Calculated properties

| crystal | space group | case | functional | remark | result |
|---|---|---|---|---|---|
| gaseous IrI3 | - | - | PBE0-D3(BJ) | a ground state's spin is unsure | dipole moment μ 0.39 D; HOMO energy level -6.78 eV; theoretical HOMO–LUMO separation 2.33 eV; ZPE 4.8 kJ mol⁻¹; standard molar entropy at 298 K 401 J/(mol K) |
| a-In–Ga–Zn–O with cation ratio In:Ga:Zn = 5:1:6 | - | In atom (bonded to 5 O; 3.45 Å from the defect) at interstitial H (charge -1; as H on metal; nearest metals Zn at 1.6 Å, Zn at 1.7 Å, In at 2.7 Å, In at 3.4 Å and Ga at 3.6 Å) | DFT (r2SCAN) | not checked against measurements; a learned potential made the glass; usually not the lowest form at this charge; includes a lasting rearrangement of the glass; without the cell's charged background, about 0.2 eV higher per unit of positive charge; with the core hole its sign may differ | initial-state In 1s core-level binding energy shift relative to the In average in the defect-free film 0.10 eV; ΔEB(In 1s, initial state) with respect to the same site in the defect-free cell -0.19 eV |
| β-Si3N4 (0001) with surface densities of 6.0 nm⁻² for NH2 and 6.0 nm⁻² for NH | - | N atom (in Cl2H2HfN; bonded to 2 H and Hf; accepting an H bond from N) of the adsorbed product of the step N-HfCl3* + NH3 → N-HfCl2(NH2)* + HCl (earlier: HfCl4 binds at N-H and loses Cl as HCl), θ = 0.67 nm⁻² | HSE06 ΔSCF on r2SCAN+rVV10 geometries | not checked against measurements; the product may have lower forms | XPS chemical shift of N 1s vs. N bonded to 3 H in NH3(g) -4.36 eV |
| 5-layer stack of WSe2 in AbA BcB CaC BcB CbC stacking | - | registry given bottom first, anions in caps | r2SCAN+rVV10 | not checked against measurements | vacuum-aligned VBM at Γ (upper-side vacuum) -5.047 eV; projected weight of the highest-energy valence band state on layer 1 from the bottom 4 %; projected weight of the highest-energy valence band state on layer 2 from the bottom 24 %; projected weight of the highest-energy valence band state on layer 3 from the bottom 43 %; projected weight of the highest-energy valence band state on layer 4 from the bottom 25 %; projected weight of the highest-energy valence band state on layer 5 from the bottom 4 % |
| Hf0.5Zr0.5O2 (polar orthorhombic, Pca2_1) co-doped with Y on 6.25% and Ti on 3.12% of cation sites, with charge-compensating vacancies on 1.56% of the O sublattice | - | zero stress, single Zr15Hf14Y2TiO63 SQS, homogeneous polarization switching via the tetragonal phase | DFT (r2SCAN) | not checked against measurements | transition-state energy for polarization switching, relative to the initial polar state 34.3 meV per formula unit; relative energy of the reversed state (initial state = 0, dopants not redistributed) 2.9 meV per formula unit; ½ΔP on switching, c-axis component 46.8 μC/cm2 |
| silicon (Si) | - | vanadium interstitial, charge-state-specific ground-state geometry | DD-r2SCAN | the spin is unsure | relaxation volume in charge state 0 4.4 Å3; slope of the defect formation energy versus biaxial strain in the (001) plane (tensile positive) for charge state 0 -34 meV/%; dE_f/dε (uniaxial stress ∥ [110], tensile ε > 0, q = 0) -16 meV/% |
| cleavage of the Zr–O bond by H2O2 (O–O bond retained) in water for the Zr(OH)3-OZr(OH)3 cluster model of ZrO2 | - | 3 additional explicit H₂O, etchant at 1 mol L⁻¹, path starting with binding of the new group at the metal center | ωB97M-V/C-PCM//B3LYP-D4 | this method missed its lab check; includes the metal's uptake of water; the metal may hold too few waters; forms with a further bridge, which can be much lower, were left out | complexation free energy at 25 °C (reactant complex minus separated reactants) -65.3 kJ mol⁻¹; G_rel of the 1st TS (forming Zr–O bond, 25 °C, zero at separated reactants) -56.6 kJ mol⁻¹; Gibbs free energy of the first intermediate (bond intact, new non-water ligand on the metal) relative to the separated reactants at 25 °C -93.3 kJ mol⁻¹; ΔG(separated reactants → TS2) at 25 °C (H transfer) -90.9 kJ mol⁻¹; ΔG of the second intermediate vs. separated reactants (bond intact, new ligand other than H2O on the metal, 25 °C) -119.1 kJ mol⁻¹; Gibbs free energy of the third transition state (Zr–O bond formation with 3 H transfers) relative to the separated reactants at 25 °C -84.3 kJ mol⁻¹ |
| IGZO (InGaZnO4) | P2/m | V_O-Li_Zn, Ga/Zn row ordering, q = -1, O site with bond lengths Zn–O 1.98 Å (×1) and In–O 2.15–2.17 Å (×3) | DFT (r2SCAN) | such values missed their lab check, which had only other elements | In 3d EB(defective) − EB(pristine) in the initial-state picture for an atom 2.7 Å from the defect centre 0.01 eV; initial-state In 3d BE shift vs. the perfect crystal (avg. of 2 atoms, 2.8 Å from defect center) 0.04 eV; initial-state Zn 2p BE shift vs. the perfect crystal (avg. of 2 atoms, 3.4 Å from defect center) -0.32 eV; initial-state Ga 2p BE shift vs. the perfect crystal (avg. of 2 atoms, 3.4 Å from defect center) -0.35 eV; initial-state Ga 2p BE shift vs. the perfect crystal (avg. of 2 atoms, 3.8 Å from defect center) -0.35 eV; Zn 2p EB(defective) − EB(pristine) in the initial-state picture for an atom 3.9 Å from the defect centre -0.29 eV |
| the Σ3 (11-1)/(-1-15)[1-10] asymmetric tilt grain boundary in bcc Ta | - | - | r2SCAN + Landauer transport | this method missed its lab check; may not be converged | AR 0.476 fΩ m²; electron reflection coefficient R (mean), (11-1) side incidence 44.5 %; electron reflection coefficient R (mean), (-1-15) side incidence 46.1 %; conductance per area from the Landauer formula 0.9506 ×10¹⁵ S/m² |
| Si–Si bond cleavage by water in the Si cluster model Si(OH)3-SiH3 in the aqueous phase | - | no further explicit waters, etchant at 1 mol/L, direct path with no adduct | LC-ωPBE-D3(BJ)/SMD//B3LYP-D4 | this method missed its lab check | overall free-energy barrier ΔG‡ (25 °C, largest climb from the reactants or any earlier minimum) 163.8 kJ mol⁻¹; lg(k/s⁻¹) per bond from Eyring theory in pure H2O at 25 °C -15.9 |
| Ir(111), with a quarter layer of O in fcc hollows (2×2) | - | O atom (bonded to 2 O) of intact adsorbed O3, coverage 0.98 per nm² | r2SCAN+rVV10 | at best metastable, as a reacted form is lower | shortest O–O bond length 1.38 Å; longest O-O bond distance 1.43 Å; height h above the top non-H atom of the adsorbate-free slab 1.4 Å |
| the gas-phase ligand exchange TaCl5 + SiH3N(CH3)2 → Ta(N(CH3)2)Cl4 + SiH3Cl | - | - | transition-state theory with Eckart tunneling on r2SCAN-D4//ωB97X-D3(BJ) | not checked against measurements | decadic logarithm of the reaction rate constant in cm³ per molecule per second at 100 °C in the high-pressure limit -19.4; decadic logarithm of the reaction rate constant in cm³ per molecule per second at 200 °C in the high-pressure limit -18.7; decadic logarithm of the reaction rate constant in cm³ per molecule per second at 300 °C in the high-pressure limit -18.2; decadic logarithm of the reaction rate constant in cm³ per molecule per second at 400 °C in the high-pressure limit -17.8 |
| single W atom on free-standing ML h-BN with an N-rich 5-7 tilt grain boundary (N-N bonds, misorientation 21.8°) | - | - | RPBE on r2SCAN+rVV10 geometries | not checked against measurements; the highest hop lies on one face, not in the crossing; assumes that the spin changes freely | ΔE‡ for passage through the sheet from the most stable site 3.70 eV |
| elementary step SiH2F2* → SiH2F* + F* at the Ni/Si-terminated (111) surface of NiSi | - | - | rev-vdW-DF2 | - | breaking Si-F bond distance at the TS 1.83 Å; magnitude of the imaginary frequency at the transition state in the rigid-slab approximation 202 cm^-1; Bader charge on the adsorbate in the transition state (net) -0.33 e; ZPVE correction to the forward barrier height -0.04 eV |
| a-TiO2 with a surface OH coverage of 4.1 per nm² | - | TiCl4 adsorbed, 1.46 nm² periodic slab model | transition-state theory on r2SCAN+rVV10 | not checked against measurements; one patch of a glass that a learned potential made; the adsorbed molecule has a nearly broken bond | kB T² d ln k_des/dT for molecular desorption at 250 °C 1.44 eV; log10 of the attempt frequency for molecular desorption in s⁻¹ at 250 °C 17.6; base-10 logarithm of the rate constant for desorption of the intact molecule in s⁻¹ at 150 °C 0.4; base-10 logarithm of the rate constant for desorption of the intact molecule in s⁻¹ at 250 °C 3.7; base-10 logarithm of the rate constant for desorption of the intact molecule in s⁻¹ at 350 °C 6.0; base-10 logarithm of the rate constant for desorption of the intact molecule in s⁻¹ at 450 °C 7.5 |
| clean Co(0001) | - | C atom (in CH3In; bonded to 3 H and In) of reacted InMe3 (split into CH3In (on Co) and 2 × CH3 (on Co)), θ = 1.19 nm⁻² | r2SCAN ΔSCF on r2SCAN+rVV10 geometries | not checked against measurements; other products may be lower | initial-state part of the C 1s shift (relative to C bonded to 3 H and In in gaseous InMe3, after adding the adsorbate-free surface's work function) 1.67 eV |
| CrB-type calcium monosilicide | - | monocrystalline with (110) top facet, current flow in the plane of that facet and normal to [001], zero surface specularity | r2SCAN + a Boltzmann size-effect model | not checked against measurements; its bulk resistivity comes from a calculation that missed its lab check | electrical resistivity at T = 295 K for a square cross-section interconnect line with 5 nm width 187 micro-ohm cm; electrical resistivity at T = 295 K for a square cross-section interconnect line with 10 nm width 123 micro-ohm cm; electrical resistivity at T = 295 K for a square cross-section interconnect line with 20 nm width 91.2 micro-ohm cm |
| clean Cu(111) | - | reaction RuCp2 → C10H9Ru* + H* (by C-H scission; RuCp2 = bis(cyclopentadienyl)ruthenium), 0.88 nm² periodic slab model | rev-vdW-DF2//r2SCAN+rVV10 | r2SCAN+rVV10 missed its lab check on barriers | activation barrier relative to the adsorbed state 1.03 eV; transition-state energy relative to the separated reactants 0.47 eV |
| amorphous oxide of Ga and Zn in the atomic ratio 2:1 | - | O atom (bonded to 2 Ga and 1 Zn at 1.80 to 1.99 Å), quenched sample no. 2, free of defects | r2SCAN with semicore states | such values missed their lab check; a learned potential made the glass | ¹⁷O QCC (C_Q) 6.25 MHz |
| a-Al2O3 with a surface OH coverage of 7.2 per nm² | - | bis(ethylbenzene)molybdenum adsorbed on a full inhibitor layer of bis(dimethylamino)dimethylsilane (bound by SiMe2(NMe2)2 + H* → SiC4H12N* + C2H7N; 1.8 per nm²), cell footprint 1.11 nm², gas pressure set to 10 Pa | transition-state theory on HSE06-D3(BJ)//r2SCAN+rVV10 | not checked against measurements; crowded by its periodic images; one patch of a glass that a learned potential made; the slab has a lower form; with estimated vibrations | log10(θ) at adsorption-desorption equilibrium for the intact molecule, 250 °C, reactions ignored -7.0 |
| reaction Ru(Me-amd)2(CO)2* → Ru(Me-amd)2(CO)* + CO* on Ru(0001) precovered with 12.6 Si per nm² | - | 1.59 nm² cell, Me-amd: N,N'-dimethylacetamidinate | rev-vdW-DF2 | this method missed its lab check on clean surfaces' barriers; the layer has a lower arrangement that the search missed; the surface itself rearranges; the layer rearranges into a lower form than its reference; the search may have missed a lower arrangement of the layer; DFT didn't follow the whole path | ETS relative to the gas-phase reactant -0.42 eV |
| w-AlN:B with B at 16.7% of cation sites | - | (0001) growth plane, +3% biaxial strain, disorder represented by a single quasi-random Al40B8N48 supercell | DFT (r2SCAN) | not checked against measurements | unit-cell edge length a 3.112 Å; c lattice parameter 4.767 Å |
| SiH4 adsorbed on bare GaAs(110) | - | coverage 0.74 per nm², intact | HSE06-D3//r2SCAN+rVV10 | the same calculation in r2SCAN+rVV10 missed its lab check | adsorption energy, defined as E(adsorbate/surface) − E(surface) − E(free adsorbate) -0.47 eV |
| gaseous GeCl2(OH) | - | name: dichloro(hydroxo)germanium | PBE0-D3(BJ)//ωB97X-D3(BJ) | not checked against measurements | vertical ionisation energy (VIE) 9.44 eV; adiabatic IP 8.28 eV; vertical electron affinity 2.39 eV; adiabatic electron affinity 3.41 eV; VDE of the anion 4.23 eV |